Computed values

| Crystal | Space group | Functional | Heat of formation [eV atom⁻¹] | expt. |
|---|---|---|---|---|
| LaV2Al20 | Fd-3m | BLYP | -0.23 | - |
| Cs2MgGe3Se8 | P2_12_12_1 | HSEsol | -0.82 | - |
| mullite-type Bi2Ga4O9 | - | rVV10 | -1.76 | - |
| rock-salt TiN | Fm-3m | HSEsol | -1.99 | formation enthalpy = -336 kJ/mol (NaCl type, 298 K) |
| CsErZnSe3 | Cmcm | vdW-DF3-opt2 | -1.44 | - |
| Mg2Pb | Fm-3m | MS2 | -0.08 | formation enthalpy = -52.72 kJ/mol (antifluorite, 300 K) |
| CuCd(SeO3)2 | P21/c | BEEF-vdW | -0.83 | - |
| IrSn2 | Fm-3m | PET-MAD (a learned potential that was trained on r2SCAN), at its own relaxed structure and not DFT's | -0.29 | - |
| D88 Ti5Si3 | - | PET-MAD (a learned potential that was trained on r2SCAN), at its own relaxed structure and not DFT's | -0.81 | formation enthalpy = -138.6 kcal/mol (298 K) |
| cubic Sc2O3 | - | r2SCAN | -3.87 | formation enthalpy = -1906 kJ/mol (C-type) |
| NaSb | P2_1/c | RPBE | -0.34 | formation enthalpy = -15.8 kcal/mol (monoclinic, 298 K) |
| FeB-type HfSi | - | PBE | -0.81 | formation enthalpy = -34 kcal/mol (298 K, listed as formation energy) |